First-principles data

r²SCAN run on antifluorite lithium telluride finished: electron-phonon coupling strength calculated with r2SCAN for 0.1 added electrons per atom = 0.47, Allen-Dynes logarithmic average frequency ωln for n-type doping of 0.1 carriers per atom, calculated with r2SCAN = 17.4 meV, r2SCAN-based critical temperature for superconductivity in anisotropic theory under n-type doping of 0.1 electrons per atom = 1.7 K, Tc at 0.1 e/atom electron doping (r2SCAN) = 1.5 K